| Crystal | Theory | Remark | Activation barrier relative to the adsorbed reactant [eV] |
|---|---|---|---|
| the reaction MoF3* → MoF2* + F* on Mo/Si-terminated tetragonal MoSi2(110) | r2SCAN+rVV10//rev-vdW-DF2 | the same calculation in rev-vdW-DF2 missed its lab check | 0.88 |